Calculated properties

rhombohedral Y8P3NS3 (R-3m)
functional: r2SCAN
interband ε2 (3 eV): 6.9
interband ε2 (5 eV): 6.0

rhombohedral KCmNb6Cl18 (R3)
functional: r²SCAN+rVV10
volume: 24.3 Å³/atom

NbCo8 (I4/mmm)
functional: r2SCAN
mean Bader basin volume (Nb): 12.6 Å³
mean Bader basin volume (Co): 11.3 Å³

tetragonal K4CrS4 (P42/nmc)
functional: r²SCAN+rVV10
net moment: 0.22 μB/atom

orthorhombic ordered Hf0.25Zr0.75 (Pmmn)
functional: r2SCAN
nearest neighbours (Hf–Zr): 3.16 Å

monoclinic La3Ir4Al7 (C2/m)
functional: r2SCAN
elastic constant (C44): 56.2 GPa
elastic constant (C55): 19.2 GPa
elastic constant (C66): 34.3 GPa
elastic constant (C15): -4.4 GPa
elastic constant (C25): 4.2 GPa
elastic constant (C35): 0.6 GPa

tetragonal CaPdPtGe2 (I-4m2)
functional: r2SCAN
remark: metallic, and in good metals electrons carry most of the heat
bulk over shear modulus: 3.95
longitudinal sound speed: 3.95 km/s
transverse sound speed: 1.72 km/s
mean sound speed: 1.94 km/s
Debye temperature: 217 K
minimum lattice thermal conductivity: 0.58 W/(m K)

triclinic NiInF6 (P-1)
functional: r²SCAN+U
magnetisation: 0.12 T

rhombohedral Mn4Co8Ga3Ge (R-3m)
functional: r2SCAN
electrons per atom (filled shells, Ga 4p): 2.7
band centre from the Fermi level (filled shells, Ga 4p): -3.71 eV
electrons per atom (filled shells, Ge 4s): 1.4
band centre from the Fermi level (filled shells, Ge 4s): -9.92 eV
electrons per atom (filled shells, Ge 4p): 3.2
band centre from the Fermi level (filled shells, Ge 4p): -4.51 eV

tetragonal VNi14Si (P4/mmm)
functional: r2SCAN
field gradient Vzz (V): -0.99 ×10²¹ V/m²
field gradient's asymmetry (V): 0.00
quadrupole coupling size (V): 1.25 MHz
highest NQR line (V): 0.267 MHz
field gradient Vzz (Si): -0.37 ×10²¹ V/m²
field gradient's asymmetry (Si): 0.00

Li3Ni(AsO4)(CO3) (P21/m)
functional: r²SCAN+U shifted to the HSE06 gap
refractive index at long wavelengths: 1.69
electronic permittivity: 2.86
refractive index at 589 nm: 1.71
birefringence at long wavelengths: 0.104
birefringence at 589 nm: 0.109
Abbe number: 51

CrThSe3 (Pnma)
functional: r2SCAN
electrons per atom (filled shells, Cr 3d): 4.8
band centre from the valence band top (filled shells, Cr 3d): -2.11 eV
electrons per atom (filled shells, Th 6d): 2.3
electrons per atom (filled shells, Th 5f): 0.6
band centre from the valence band top (filled shells, Th 5f): -2.62 eV
electrons per atom (filled shells, Se 4p): 4.6